Simulation summary

| compound | space group | functional | average volume per atom [Å^3/atom] |
|---|---|---|---|
| Si(CN₂)₂ | #118 | r2SCAN | 17.5 |
| MnAl2Si | P4/nmm | r2SCAN | 13.2 |